Calculated properties

In3WO6 (indium tungsten oxide) (Amm2) by r2SCAN -> D_calc 6.44 g/cc, energy relative to the most stable decomposition products 32 meV per atom, cohesive energy Ec 5.06 eV atom⁻¹, density of states at the Fermi level 0.03 per eV per atom